Simulation summary

Task: estimate the LDA result for an isolated sheet of Sc$_2$Ge$_2$Se$_5$.
Answer: calculated band gap 0.8 eV

Q: What does PBE give for Ti2VC2Si in P63mc?
A: The density is 4.779 g/cm³, the average nearest-neighbor distance ⟨d$_{NN}$⟩ is 2.167 angstrom, the a-axis length is 3.027 angstrom, the unit-cell parameter c is 17.41 angstrom and the average V-site bond length (3 nearest neighbors) is 2.038 angstrom.